compound  symmetry  method  electrons per atom (filled shells, Th 6d)  band centre from the Fermi level (filled shells, Th 6d) [eV]  electrons per atom (filled shells, Th 5f)  band centre from the Fermi level (filled shells, Th 5f) [eV]  electrons per atom (filled shells, Bi 6s)  band centre from the Fermi level (filled shells, Bi 6s) [eV]
Th3Bi2N2  C2/m  r2SCAN+rVV10  2.0  -3.23  0.6  -2.37  1.6  -10.62